First-principles data

Ti2Ir2Zn (space group P4/mbm, No. 127) | MACE-MPA-0 (machine-learned potential) | V/N 15.7 A^3/atom
Ni5Cu (space group P4/mmm, No. 123) | PBEsol | V/N 10.5 A^3/atom